Computed values

Na3PdSc3O8 [R-3m] / r²SCAN / computed least direct gap: 2.01 eV
cubic NaCu6InO8 [Pm-3] / r2SCAN shifted to the HSE06 gap / direct absorption at 589 nm: 0.00 per μm / efficiency of an ideal solar cell 0.5 μm thick by direct absorption: 5.7 %